{"compound": "ZrNiAl-type GdPdAl", "method": "PBEsol", "density of states within about 0.2 eV of the Fermi energy [states/eV per atom]": 0.754, "spin polarization around the Fermi energy [%]": -3.72, "VRH shear modulus G [GPa]": 33.34, "E_VRH [GPa]": 89.95, "C11 [GPa]": 132.1, "C12 [GPa]": 65.73}
{"compound": "BaZrPb2O6", "space_group": "P4mm, #99", "method": "PBEsol", "V/N [Å3/atom]": 15.1}
{"compound": "Ti2CoPt2Si4", "space_group": "P-3m1, #164", "method": "r2SCAN", "calculated density [g/cm^3]": 7.793, "mean nearest-neighbor separation [Å]": 2.417, "a-axis lattice constant [Å]": 4.052, "unit cell dimension c [Å]": 9.850, "average nearest-neighbor distance at the 8-coordinate Pt site [Å]": 2.507}
{"compound": "SnTe3", "space_group": "P4/nmm, #129", "method": "r2SCAN", "K0 [GPa]": 45}